First-principles data

We ran HSE06+SOC on electrons in SrCa2PN (P4/mmm) and found that its 600 K Seebeck coefficient when doped to 1e+18 carriers per cubic centimeter is -453 uV/K, its 600 K Seebeck coefficient when doped to 1e+19 carriers per cubic centimeter is -260 uV/K and its 600 K Seebeck coefficient when doped to 1e+20 carriers per cubic centimeter is -107 uV/K.
We ran r2SCAN meta-GGA on RuSbAs (Pmn21, No. 31) (remark: signs depend on the cell's orientation) and found that its 13 component of the linear electro-optic tensor r is -1.95 pm/V, its 33 component of the linear electro-optic tensor r is -1.89 pm/V, its 51 component of the linear electro-optic tensor r is -0.98 pm/V, its 23 component of the linear electro-optic tensor r is -0.98 pm/V and its 42 component of the linear electro-optic tensor r is -0.43 pm/V.
We ran r2SCAN meta-GGA on barium metaniobate (Pbam, No. 55) and found that its clamped-ion dielectric permittivity ε(∞) is 4.86, its ionic dielectric constant is 90.7, its refractive index is 2.20, its optical anisotropy Δn is 0.281, its below-bandgap Fresnel reflectance is 0.141 and its electronic polarisability is 16.8 Å³ per formula unit.
We ran r2SCAN meta-GGA on Be2Ge2AsP3 (C2, No. 5) (at T = 600 K) and found that its cubic-to-harmonic force ratio in percent at classical thermal displacements is 21, its four-phonon percentage of the total scattering rate of heat-carrying phonons is 11 and its percentage contribution of tunneling to thermal conductivity is 0.00.
When barium trisulfide (P21212, No. 18) is calculated with r²SCAN and r²SCAN+rVV10, the highest longitudinal-optic (LO) polar mode frequency is 463 1/cm.
We ran r2SCAN meta-GGA on Ag2CdO4 (I41/a, No. 88) and found that its highest longitudinal-optic (LO) polar mode frequency is 648 1/cm.
When electrons in ZnWN2 (P63/mmc) is calculated with HSE06+SOC, the 600 K Seebeck coefficient when doped to 1e+18 carriers per cubic centimeter is -641 uV/K, the 600 K Seebeck coefficient when doped to 1e+19 carriers per cubic centimeter is -444 uV/K, the 600 K Seebeck coefficient when doped to 1e+20 carriers per cubic centimeter is -250 uV/K and the 600 K Seebeck coefficient when doped to 1e+21 carriers per cubic centimeter is -93 uV/K.
We ran r2SCAN meta-GGA on HfSn(BO3)2 (R-3, No. 148) and found that its Fröhlich coupling constant α for electrons is 4.36, its binding energy of the electron polaron is 230 meV, its Fröhlich coupling constant α for holes is 4.97, its hole polaron binding energy is 265 meV, its polaron effective mass m_p* (holes) is 6.0 m_e and its effective longitudinal optical phonon frequency is 49 meV.